Within r²SCAN, a Zn atom (bonded to 4 O at 1.86 to 2.18 Å) in amorphous InGaZnO4 of low density (5.53 g/cm³) (defect-free, quenched sample 2) (remark: such values missed their lab check; a learned potential made the glass) is found to have a quadrupole coupling C_Q of ⁶⁷Zn of -37.9 MHz and a field-gradient asymmetry η of 0.73.